DFT results

[PBEsol] SrPdPtH₃ (I4mm, no. 107): density = 9.34 g/cm3, total density of states (TDOS) at EF = 0.19 per eV per atom
[r²SCAN+rVV10] K₂MgH₄ (I4/mmm, no. 139): density = 1.65 g/cm3, decomposition energy (negative if stable) = -5 meV/atom, energy of cohesion = 2.23 eV/atom
[r²SCAN+rVV10] MgRhH (I4/mmm, no. 139): density = 6.52 g/cm3, decomposition energy (negative if stable) = -44 meV/atom, energy of cohesion = 3.78 eV/atom, total density of states (TDOS) at EF = 0.21 per eV per atom
[r²SCAN] RbZnF₃ (P6₃/mmc, no. 194): net magnetization = 0.00 Bohr magnetons per atom